Computed values

With r2SCAN+rVV10, we obtain for a free-standing ZrO2 slab (parent phase: polar orthorhombic Pca21, orientation: (111), cation layers: 3) (polar direction c, 46 Å² surface cell with 1 H⁺ attached to the negative face and 1 OH⁻ to the positive face) (remark: not checked against measurements) a d_1,2 (cation layers numbered from the P+ surface) of 2.982 Å and a d_2,3 (cation layers numbered from the P+ surface) of 2.948 Å.
Calculations on a free-standing (100) film of 6 cation layers cut from body-centred tetragonal (P42/mnm) ZnO (5.5 x 5.5 x 3.3 Å reference cell for hkl, uncovered surfaces) with r2SCAN+rVV10 (remark: not checked against measurements) yield an interlayer separation Δz between cation planes 1 and 2 (plane 1 at the surface, two-face average) of 2.620 Å, an interlayer separation Δz between cation planes 2 and 3 (plane 1 at the surface, two-face average) of 2.716 Å and an interlayer separation Δz between cation planes 3 and 4 (plane 1 at the surface, two-face average) of 2.733 Å.
Calculations on a free-standing (100) film of 2 cation layers cut from cubic (Fm-3m) HfO2 (bare, held to its symmetry) with r2SCAN+rVV10 (remark: not checked against measurements; keeps its phase only while its symmetry is held) yield an interlayer separation Δz between cation planes 1 and 2 (plane 1 at the surface, two-face average) of 2.525 Å.
With r2SCAN+rVV10, we obtain for brookite TiO2(100) (Pbca, free-standing slab, 6 cation layers) (planes indexed using lattice constants 9.2, 5.4, 5.1 Å, after adsorption of 1 HF on each face of the 28 Å² cell) (remark: not checked against measurements) an interlayer separation Δz between cation planes 1 and 2 (plane 1 at the surface, two-face average) of 2.339 Å, an interlayer separation Δz between cation planes 2 and 3 (plane 1 at the surface, two-face average) of 2.216 Å and an interlayer separation Δz between cation planes 3 and 4 (plane 1 at the surface, two-face average) of 2.348 Å.
Calculations on a free-standing (101) film of 8 cation layers cut from polar orthorhombic (Pca21) Hf0.5Zr0.5O2 (polar axis c, Hf and Zr in alternate planes, with 1 × (O replaced by NH) on each face per 37 Å² cell) with r2SCAN+rVV10 (remark: not checked against measurements) yield a d_1,2 (cation layers numbered from the P+ surface) of 1.370 Å, a d_2,3 (cation layers numbered from the P+ surface) of 2.030 Å, a d_3,4 (cation layers numbered from the P+ surface) of 1.747 Å, a d_4,5 (cation layers numbered from the P+ surface) of 1.848 Å, a d_5,6 (cation layers numbered from the P+ surface) of 1.849 Å and a d_6,7 (cation layers numbered from the P+ surface) of 1.910 Å.
Calculations on an unsupported (001) thin film of β-phase (C2/m) Ga2O3 with a thickness of 6 cation layers (indexed using lattice parameters 12.2, 3.0 and 5.8 Å, 2×1 simulation cell, 2 HCl per 37 Å² added to each of the two surfaces) with r2SCAN+rVV10 (remark: not checked against measurements) yield an interlayer separation Δz between cation planes 1 and 2 (plane 1 at the surface, two-face average) of 2.710 Å, an interlayer separation Δz between cation planes 2 and 3 (plane 1 at the surface, two-face average) of 2.929 Å and an interlayer separation Δz between cation planes 3 and 4 (plane 1 at the surface, two-face average) of 2.713 Å.
With r2SCAN+rVV10, we obtain for an isolated slab of 5 cation layers cleaved from bulk rutile SnO2 (P42/mnm) along the (110) plane (clean slab) (remark: not checked against measurements) an interlayer separation Δz between cation planes 1 and 2 (plane 1 at the surface, two-face average) of 3.401 Å and an interlayer separation Δz between cation planes 2 and 3 (plane 1 at the surface, two-face average) of 3.356 Å.
Calculations on a substrate-free film of 10 cation layers cut parallel to (11-20) from a wurtzite-type AlN crystal (P63mc) (each surface carrying 1 added HF per 27 Å²) with r2SCAN+rVV10 (remark: not checked against measurements) yield an interlayer separation Δz between cation planes 1 and 2 (plane 1 at the surface, two-face average) of 1.457 Å, an interlayer separation Δz between cation planes 2 and 3 (plane 1 at the surface, two-face average) of 1.569 Å, an interlayer separation Δz between cation planes 3 and 4 (plane 1 at the surface, two-face average) of 1.547 Å, an interlayer separation Δz between cation planes 4 and 5 (plane 1 at the surface, two-face average) of 1.552 Å and an interlayer separation Δz between cation planes 5 and 6 (plane 1 at the surface, two-face average) of 1.550 Å.
With r2SCAN+rVV10, we obtain for a free-standing (001) film of 6 cation layers cut from θ (C2/m) Al2O3 (indexed on a 11.8 × 2.9 × 5.6 Å cell, 2×1 cell, with 2 HF taken up on each face per 34 Å² cell) (remark: not checked against measurements) an interlayer separation Δz between cation planes 1 and 2 (plane 1 at the surface, two-face average) of 2.604 Å, an interlayer separation Δz between cation planes 2 and 3 (plane 1 at the surface, two-face average) of 2.840 Å and an interlayer separation Δz between cation planes 3 and 4 (plane 1 at the surface, two-face average) of 2.605 Å.